ZrNb3C2N2 in P3m1, #156, (11-20) face, 6.1 Å slab
functional: PBEsol
electronic density of states near the Fermi level (within about 0.2 eV): 0.529 states/eV per atom

CaBe2CS in P3m1, As substituting for S, under +1.2% of biaxial strain in the (0001) plane (on the ordered crystal's own axes), 1 in 6
functional: PBEsol
calculated largest energy gap near the Fermi level: 1.043 eV
calculated energy gap between occupied and unoccupied states: 0.000 eV